{"compound": "gaseous MgCp", "system": "name: (cyclopentadienyl)magnesium", "method": "binary-encounter-Bethe (BEB) theory on Hartree-Fock orbitals with an ωB97M-V threshold", "remark": "this method missed its lab check", "total electron-impact ionization cross section at the peak [Å²]": 14.1}
{"compound": "amorphous ternary oxide containing gallium and zinc in a mole ratio of 1 to 5", "system": "O atom (bonded to 4 Zn; 3.86 Å from the defect) at an O vacancy (charge 0; the missing O was bonded to 1 Ga and 3 Zn; nearest metals Zn at 1.5 Å, Zn at 1.6 Å, Zn at 1.6 Å, Ga at 2.6 Å and Zn at 3.2 Å)", "method": "LAK on r2SCAN geometries", "remark": "such values missed their lab check; a learned potential made the glass", "¹⁷O C_Q [MHz]": 3.38}
{"compound": "one N atom on free-standing graphene with a divacancy whose 4 rim atoms are replaced by O", "method": "HSE06-D3(BJ) on r2SCAN+rVV10 geometries", "remark": "r2SCAN+rVV10 missed the one such barrier measured; bonds of the sheet break open; partly strain, at r2SCAN+rVV10's lattice constant", "ΔE‡ for passage through the sheet (from the landing site) [eV]": 2.12, "ΔE from the free atom to the saddle point for through-sheet diffusion [eV]": 0.10, "through-sheet TS energy relative to ½ N2 [eV]": 4.97, "TS energy for passing through the layer relative to the pristine-layer adatom [eV]": 0.51}
{"compound": "amorphous In-Ga oxide (In:Ga = 1:2)", "system": "Ga atom (neighbours O at 1.84, 1.85 and 1.85 Å; nearest metal Ga at 3.14 Å; 1.63 Å from the defect) with the most spin in its sphere at an O vacancy (charge +1; the missing O was bonded to 1 In and 2 Ga; nearest metals Ga at 1.6 Å, In at 1.8 Å, Ga at 2.6 Å, Ga at 3.3 Å and In at 3.4 Å)", "method": "r²SCAN", "remark": "not checked against measurements; a learned potential made the glass; this method's Ga and In couplings were 30 to 70% too small in two measured radicals; the isotropic part lacks core polarization; this form is never the stable one in HSE06", "A_iso(⁶⁹Ga) [MHz]": 1440, "⁶⁹Ga hyperfine tensor principal component with the smallest absolute value [MHz]": 1375, "intermediate-magnitude principal component of the gallium-69 hyperfine interaction [MHz]": 1376, "gallium-69 principal hyperfine parameter A of largest magnitude [MHz]": 1569}
{"compound": "BaTiO3 in the perovskite structure with 1 In and 1 F substituting for Ti and O, respectively, per 8 f.u.", "system": "lowest arrangement found, stress-free, space group P1, pseudocubic axes a ≤ b ≤ c", "method": "PBEsol on r2SCAN+rVV10 geometries", "remark": "this method missed its lab check", "ε_∞ along a": 5.59, "high-frequency dielectric constant along b": 5.46, "high-frequency dielectric constant along c": 5.32}
{"compound": "cubic yttrium oxide", "system": "Sb_Y, on the Y site with 6 O neighbours at a mean 2.28 Å, net spin 0 μB at charge -2 and 1 μB at charge -3", "method": "HSE06", "remark": "it has rearranged away from the named sites; one charge is never the lowest (negative U); such energies were too low in their lab check", "vertical defect-to-conduction-band transition energy, initial charge -3 [eV]": 2.17}
{"compound": "(V_N + 2H) defect near the interface of Si2N2O with the Si(001) substrate", "system": "0.2 Å into the Si from interface 1", "method": "r²SCAN", "remark": "one site in one model; the passivant doesn't stay bonded at the defect; this method missed its lab check", "relaxed N-H bond length, charge +1 [Å]": 1.028, "harmonic ν(N-H) at charge state +1 [cm^-1]": 3345, "anharmonic N–H stretching frequency, charge state +1 [cm^-1]": 3194, "harmonic N–deuterium stretch wavenumber, q = +1 [cm^-1]": 2444, "N-D local vibrational mode (LVM) frequency with anharmonic correction, charge state +1 [cm^-1]": 2363}
{"compound": "reaction Rh(hfac)(CO)2* → Rh(hfac)(CO)* + CO* on Rh(100)", "system": "hfac: hexafluoroacetylacetonate", "method": "r2SCAN+rVV10//rev-vdW-DF2", "remark": "the same calculation in rev-vdW-DF2 missed its lab check", "barrier height from the adsorbed reactant to the transition state [eV]": 0.20, "apparent activation energy relative to the gas-phase reactant [eV]": -5.00}
{"compound": "Mo/o-Hf0.5Zr0.5O2/Mo stack in short circuit ((001)-oriented Pca2_1 film, (110)-oriented metal)", "system": "8 cation planes thick, ordered alloy, bcc Mo strained to fit the film, abrupt single-domain model, polarization counted from cubic fluorite, with Ta in place of all the outermost cations and 1/2 O added for each outermost cation at its top interface, at the bottom electrode", "method": "PBEsol on r2SCAN+rVV10 geometries", "remark": "the same calculation in r2SCAN+rVV10 missed its lab check; includes any change in the interface's bonding", "electron barrier change ΔΦ_n upon polarization switching (away from the electrode minus toward it) [eV]": 0.09}
{"compound": "H-terminated Si(110) (one H per top-layer Si atom)", "system": "O atom (in HO4Ru; bonded to Ru, and to Si of the surface; O-Ru 2.05 Å, O-surface Si 1.61 Å; one of 2 alike) of reacted RuO4 (split into HO3Ru (with H from the slab, on Si) and O (on Si)), coverage 0.80 per nm²", "method": "r2SCAN on r2SCAN+rVV10 geometries", "remark": "other products may be lower", "Bader atomic charge q(O) in the electronic ground state [e]": -1.29, "atoms-in-molecules (AIM) charge on O with the core vacancy present and its charge counted [e]": -0.81, "Bader electrons gained by the adsorbate upon core-hole creation (overestimates the charge transfer)": 0.53, "range of initial-state O 1s core-level shifts among like atoms (max − min) [eV]": 0.28}
{"compound": "O vacancy near the interface of orthorhombic Hf0.5Zr0.5O2(100) on amorphous Al2O3", "system": "0.1 Å into the orthorhombic Hf0.5Zr0.5O2 from interface 2, at a site bonded to 1 Al + 1 Hf + 1 Zr", "method": "HSE06", "remark": "one site in one model; this method missed its lab check", "position of the +2/0 level above the valence-band top of orthorhombic Hf0.5Zr0.5O2 [eV]": 4.29, "E_C − ε(+2/0) for orthorhombic Hf0.5Zr0.5O2 [eV]": 1.27, "(+2/0) charge transition level above the VBM of amorphous Al2O3 [eV]": 3.82, "E_c − E(+2/0), amorphous Al2O3 [eV]": 1.62}
{"compound": "InMe3 adsorbed on GaN(10-10), with one F on each top Ga and one H on each top N", "system": "coverage 1.01 per nm², intact", "method": "r2SCAN+rVV10", "remark": "at best metastable, as a reacted form is lower in r2SCAN+rVV10", "sum of the net atomic Bader charges over the adsorbate [e]": 0.05, "VL shift upon adsorption [eV]": -0.11}
{"compound": "an O vacancy with added NH near the interface of amorphous SiO2 on amorphous InGaZnO4", "system": "0.3 Å into the amorphous SiO2 from interface 1", "method": "HSE06", "remark": "one site in one model; the passivant doesn't stay bonded at the defect; includes a wider rearrangement of the stack; an unsure charge correction; this method missed its lab check", "(+6/+3) charge transition level above the VBM of amorphous InGaZnO4 [eV]": 1.03}
{"compound": "C2H2 on Ru/Si-terminated RuSi(110) (CsCl type) with 14.4 Si/nm² precoverage", "system": "0.97 nm² cell", "method": "r2SCAN+rVV10//rev-vdW-DF2", "remark": "the same calculation in rev-vdW-DF2 missed its lab check on clean surfaces; the surface itself rearranges; an adsorbed state may be short-lived", "energy of adsorption (negative = exothermic) [eV]": -2.63, "adsorption energy difference from the bare surface (positive if weaker) [eV]": -0.54}
{"compound": "amorphous In-Ga oxide (In:Ga = 1:5)", "system": "O atom (neighbours Ga at 1.86 Å (which has 4 O), Ga at 1.93 Å (5 O), In at 2.06 Å (5 O); 3.76 Å from the defect) at an O vacancy (charge 0; the missing O was bonded to 3 Ga; nearest metals Ga at 1.5 Å, Ga at 1.6 Å, Ga at 2.3 Å, In at 3.5 Å and Ga at 3.7 Å), 1 eV broadening, energy scale calibrated to ZnO's measured peak", "method": "r2SCAN with a full core hole", "remark": "such values missed their lab check; a learned potential made the glass", "onset energy of the oxygen K-edge NEXAFS spectrum at the 0.25 Mb level [eV]": 532.28, "O K-edge absorption centroid position in the 528–548 eV window [eV]": 538.63, "O K-edge NEXAFS peak position (1st of 2) [eV]": 535.2, "photon energy of O K-edge absorption peak 2 of 2 [eV]": 541.1}
{"compound": "cubic Ga7AlAs8", "space_group": "F-43m", "system": "Zn_i, an ordered alloy", "method": "r2SCAN with HSE06 band edges", "remark": "a lower state may be missing; spin-orbit coupling matters here, and is left out", "(2+/+) defect level above the top of the valence band [eV]": 0.96, "(2+/+) defect level below the bottom of the conduction band [eV]": 0.53}
{"compound": "short-circuited TiN(111)/wz-Al0.67Sc0.33N(0001)/TiN(111) heterostructure with each electrode terminated by its Ti plane", "system": "8 cation planes thick, ordered alloy with zigzag chains of the rarer cation, rock-salt TiN strained to fit the film, abrupt single-domain model, with Ta in place of the metal of the electrode's first plane at its top interface, at the top electrode", "method": "LDA on r2SCAN+rVV10 geometries", "remark": "the same calculation in r2SCAN+rVV10 missed its lab check; the electrode is strained by up to 5.6%; an electrode reconstructed; includes any change in the interface's bonding", "electron barrier change ΔΦ_n upon polarization switching (away from the electrode minus toward it) [eV]": -0.80}
{"compound": "interstitial H near the interface of SiO2 on relaxed Si0.25Ge0.75(001)", "system": "0.4 Å into the Si0.25Ge0.75 from interface 1, bonded to 2 Si at charge +1, bonded to 1 Si at charge -1", "method": "HSE06", "remark": "one site in one model; its rebonding leaves an atom further out short of a bond", "total spin moment in charge state -1 [μ_B]": 0.00, "d_min of the H atom (bond to Si, q = -1) [Å]": 1.520, "IAO charge on the hydrogen atom (q = -1) [e]": -0.19}
{"compound": "reaction MoCp2Cl2* → Mo(cyclo[CCHCHCHCH])CpCl2* + H* on Mo(110) precovered with 9.1 CO per nm²", "system": "1.75 nm² cell", "method": "RPBE//rev-vdW-DF2", "remark": "it binds differently on the clean surface", "change in apparent activation energy relative to the clean surface, both measured from the gas phase [eV]": 2.73}
{"compound": "unsupported 6-cation-layer HfO2 (001) slab cleaved from the tetragonal P42/nmc phase", "system": "indexed on a 3.6 × 3.6 × 5.2 Å cell, with 1 × (O added as a peroxide) on each face per 25 Å² cell", "method": "r2SCAN+rVV10", "remark": "not checked against measurements; the bare film is only metastable; it may have no barrier to the lower form; only metastable", "adsorption energy per O atom as peroxide, relative to the bare film and O2 (negative if favorable) [eV]": -0.046, "ionisation energy change ΔIE from the bare film (bulk band-edge reference, two-face average) [eV]": -0.07}
{"compound": "polar Pca2₁ Hf0.5Zr0.5O2 containing Be on 3.12% of cation sites together with compensating O-site vacancies on 1.56% of O sites", "system": "(111) film at -2% biaxial strain, one quasi-random Zr16Hf15BeO63 cell, uniform polarization reversal with oxygen crossing the cation planes, through Pbcm", "method": "LDA", "remark": "not checked against measurements", "barrier height for polarization switching [meV per formula unit]": 122.7, "energy of the switched state relative to the initial state, with the dopant sites unchanged [meV per formula unit]": 5.3, "spontaneous polarization P_s (half the switched charge along c) [μC/cm2]": 63.0}
{"compound": "reaction AlH3(N(CH3)3)* → AlH3* + N(CH3)3* on Al/Co-terminated CoAl(110) precovered with 6.6 CO per nm²", "system": "0.91 nm² cell", "method": "harmonic transition-state theory on r2SCAN+rVV10//rev-vdW-DF2", "remark": "the same calculation in rev-vdW-DF2 missed its lab check on clean surfaces' barriers; no saddle, and the path may rise further; the slab's lower magnetic state isn't used; may be too fast, as any rise to the separated fragments isn't counted", "log10 of the forward rate coefficient in s⁻¹ at 200 °C": -1.2, "log10 of the forward rate coefficient in s⁻¹ at 300 °C": 1.5, "log10 of the forward rate coefficient in s⁻¹ at 400 °C": 3.3, "log10 of the reactive sticking coefficient at 300 °C, neglecting site blocking by the layer": 0.0}
{"compound": "amorphous SiO2 with a surface OH density of 4.1 nm⁻²", "system": "band of the symmetric Si-Cl stretch of Cl bonded to Si (mixed with the skeletal bend at Si bonded to C, two Cl and O; one mode per cell) at the reacting site after the step O-H* + Si(nPr)Cl3 → O-Si(nPr)Cl2* + HCl, 1.5 nm² cell", "method": "r2SCAN+rVV10", "remark": "one small patch, and a learned potential made the glass; the product may have lower forms; less sure, as it couples to atoms that were held", "contribution of the assigned motion to the band [%]": 56}
{"compound": "SiH3Cl* dissociation to SiH2Cl* and H* on the Ni/Si-terminated NiSi(111) surface at a preadsorbed CO coverage of 8.6 nm⁻²", "system": "1.16 nm² cell", "method": "RPBE//rev-vdW-DF2", "remark": "not checked against measurements; the surface itself rearranges; the layer rearranges into a higher form than its reference, and a lower one may exist", "ΔE of reaction with adsorbates at infinite separation [eV]": -0.22}